Formula & Space group & Functional & Bulk modulus [GPa] \\
\hline
triclinic Ca$_{16}$Hf$_{15}$TeO$_{48}$ & P1 & DFT (r2SCAN) & 165 \\
monoclinic B$_7$C$_4$N$_7$ & Cc & DFT (r2SCAN) & 133 \\
monoclinic La$_{12}$CoNi$_9$Ir$_2$Al$_{12}$ & Pm & r²SCAN+rVV10 & 72 \\
orthorhombic MgS$_2$O$_3$ & Pnma & DFT (r2SCAN) & 52 \\
monoclinic Pd$_5$Bi & C2/m & DFT (r2SCAN) & 155 \\
orthorhombic KNaTe & Pnma & r²SCAN+rVV10 & 20 \\
Pt2In3Pb & Pn-3m & DFT-PBEsol & 93 \\
tetragonal CoNi$_2$Zn & P4/mmm & DFT (r2SCAN) & 185 \\